When TiTaV2Ge2 (space group P4mm, #99) is calculated with LDA, the volume is 14.5 Å³ per atom. When K2HfTeO6 (space group Fm-3m, #225) (-2.4% [001] uniaxial strain) is calculated with r2SCAN+D3(BJ), the lowest optical phonon at the zone centre (negative if imaginary) is 120.8 cm⁻¹, the mean electronic relative permittivity is 3.813, the long-wavelength refractive index (mean over directions) is 1.953 and the birefringence (extraordinary less ordinary index) is -0.009. When Mg2PbSiP4 (space group I-4, #82) is calculated with MACE-MPA-0 (machine-learned potential), the elastic constant C44 is 24.98 GPa, the Poisson's ratio (Hill average) is 0.358, the longitudinal speed of sound in a polycrystal is 5.056 km/s, the transverse speed of sound in a polycrystal is 2.377 km/s and the elastic Debye temperature is 275.6 K. When Al4HfTiO10 (space group Amm2, #38) is calculated with PBEsol, the bulk modulus is 186 GPa. When 1T-VSe2 (space group P-3m1) is calculated with rVV10 (remark: without LO-TO splitting), the top optical phonon is 308 cm⁻¹. When Cs2HfCl4Br2 (space group C2/m) (+1% biaxial strain in the (100) plane) is calculated with PET-OMAD-S (machine-learned potential), the volume is 32.1 Å³ per atom. We ran PBEsol on Rh4CuAl5 (space group P-6m2, #187) and found that its elastic constant C33 is 310.7 GPa, its elastic constant C44 is 91.82 GPa, its Poisson's ratio (Hill average) is 0.298, its longitudinal speed of sound in a polycrystal is 6.084 km/s, its transverse speed of sound in a polycrystal is 3.262 km/s and its elastic Debye temperature is 452.3 K. We ran r2SCAN+D3(BJ) on H2InI2Br3 (space group P1, #1) (remark: doubtful) and found that its hole mass (harmonic mean over directions) is 1.309 m_e. We ran PET-OMat-S (machine-learned potential) on SrSnSeO6 (space group P312, #149) and found that its shear modulus (Hill average) is 45.47 GPa, its Young's modulus (Hill average) is 117.0 GPa, its elastic constant C11 is 209.9 GPa, its elastic constant C12 is 97.23 GPa, its elastic constant C13 is 42.67 GPa and its elastic constant C33 is 108.2 GPa. We ran PET-OMAD-S (machine-learned potential) on TiNb2N3 (space group Cm, #8) and found that its energy of formation is -1.47 eV per atom. When CaLaPdZn2 (space group C2, #5) is calculated with HSE06, the calculated band gap is 0.00 eV. When LiInGe2O6 (space group R3, #146) is calculated with SevenNet-0 (machine-learned potential), the volume is 10.2 Å³ per atom. We ran r²SCAN on BaY2O4 (space group Fd-3m, #227) (+1.5% isotropic strain within the (110) plane) and found that its density is 5.026 g/cm³, its mean distance to the nearest neighbour is 2.339 Å, its shortest distance from O to its first shell of neighbours is 2.302 Å, its longest distance from O to its first shell of neighbours is 2.537 Å and its strain normal to the (110) plane is -1.455 %. When Ni6Zn2N (space group Fm-3m) is calculated with r²SCAN, the energy of formation is -0.18 eV per atom. We ran TM on KTlAu2Te2 (space group C2/m, #12) and found that its density of states within about 0.4 eV of the Fermi level is 0.060 states/eV per atom. We ran HSE06 on SnSTe (space group I212121, #24) and found that its volume is 35.9 Å³ per atom. We ran SevenNet-l3i5 (machine-learned potential) on BaScHg2Al2 (space group P-3m1, #164) and found that its bulk modulus is 50 GPa. When Ac4AsPH4Br2 (space group C2/m, #12) is calculated with HSE06 (remark: doubtful: it includes the strain energy of another functional's geometry), the energy of mixing from Ac2PH2Br and Ac2AsH2Br in the P-3m1 structure is 1.372 meV/atom. We ran rVV10 on CdSbCl (space group P21/m) and found that its volume is 29.6 Å³ per atom. We ran PET-OMat-S (machine-learned potential) on Ti3NbPd2 (space group P4/mmm, #123) and found that its bulk modulus is 144 GPa. We ran SevenNet-0 (machine-learned potential) on Al3N2P (space group P3m1, #156) and found that its volume is 13.1 Å³ per atom. We ran MACE-MPA-0 (machine-learned potential) on Y3CuNi2 (space group P4/mmm, #123) and found that its volume is 20.1 Å³ per atom. When Al5B2P2Sb5 (space group R3m, #160) (lattice fixed to that of Al5B2P2As5) is calculated with r²SCAN, the density of states within about 0.4 eV of the Fermi level is 0.100 states/eV per atom. When SrAu4Ag (space group F-43m, #216) is calculated with PET-MAD-S 1.6 (machine-learned potential), the energy of formation is -0.42 eV per atom.